Crystal	System	Functional	Remark	⁶⁷Zn quadrupole coupling C_Q (eQV_zz/h) [MHz]	EFG asymmetry parameter η
amorphous InGaZnO4	Zn atom (bonded to 5 O; to 6 O without the defect; 3.80 Å from the defect) at interstitial H (charge +1; as a hydroxyl; nearest metals Zn at 2.5 Å, In at 2.6 Å, Ga at 3.0 Å, In at 3.0 Å and In at 3.2 Å)	r2SCAN	such values missed their lab check; a learned potential made the glass; includes a lasting rearrangement of the glass	20.5	0.86
non-crystalline Ga-Zn oxide of metal composition Ga:Zn = 1:5	Zn atom (bonded to 4 O; to 5 O without the defect; 2.70 Å from the defect) at an O vacancy holding one H (charge -1; as H on metal; the missing O was bonded to 4 Zn; nearest metals Zn at 1.7 Å, Zn at 2.1 Å, Zn at 2.2 Å, Zn at 2.7 Å and Ga at 3.1 Å)	r2SCAN	such values missed their lab check; a learned potential made the glass; it may ionize in a larger cell; metals trap two of the electrons, and in HSE06 such forms are almost never as stable as charge +1	22.8	0.81
non-crystalline In-Zn oxide of metal composition In:Zn = 1:3	Zn atom (bonded to 4 O; 3.52 Å from the defect) at an O vacancy holding one H (charge +1; as H on metal; the missing O was bonded to 1 In and 3 Zn; nearest metals Zn at 1.9 Å, Zn at 2.0 Å, In at 2.3 Å, Zn at 2.4 Å and Zn at 3.1 Å)	r2SCAN	such values missed their lab check; a learned potential made the glass	21.0	0.62